DFT results

silver tin telluride (Ag2SnTe3) (space group Fdd2), I at the Te position (I_Te) (site 1 of 3), 1 in 12
functional: LDA
remark: doubtful: it includes the strain energy of another functional's geometry
substitution energy: -0.18 eV